[DFT-PBEsol] zinc-blende InAs (space group F-43m), interstitial Si, charge +2 (remark: the host's gap nearly or wholly closes in this functional): radial force constant kr between Si and each of its 4 nearest As neighbours = 1.9 eV/Å², radial force constant kr between Si and each of its 6 nearest In neighbours = 1.7 eV/Å²